Simulation summary

* NaLi2WO3F3 in #146: DFT (PBEsol) incompressibility 54 GPa
* VNi3Se4 in #215, Mn incorporated on the vanadium sublattice, 1 in every 4 substituted: DFT (PBEsol) energy of substitution 0.76 eV
* CuTiGe in Pnma: HSE06 hybrid DFT D(E) averaged from about 0.4 eV below to about 0.4 eV above EF 0.425 states/eV per atom
* Zn2WMoN4 (11-20) in #187, film 4.3 angstroms in thickness: r2SCAN meta-GGA mean nearest-neighbour (NN) spacing 1.858 Å, height difference between the highest and lowest nuclei in the film 3.397 Å, separation of the closest pair of atoms 1.837 Å
* Pt3Ni7 in #12: r2SCAN meta-GGA D(E) averaged from about 0.2 eV below to about 0.2 eV above EF 1.133 states/eV per atom, degree of spin polarisation around EF -73.34 %, max. atomic spin moment ms 0.926 μB
* Ag3InSn2 in #63: DFT-LDA D(E) averaged from about 0.4 eV below to about 0.4 eV above EF 0.342 states/eV per atom
* Zr3Ga5 in Cmcm, Hg substituting for Ga (site 1 of 3), 1 in 20: HSE06 hybrid DFT energy of substitution 1.00 eV
* ZrSSe in P2/m, sheet, 3 layers: HSE06+D3 electron affinity (EA) 5.23 eV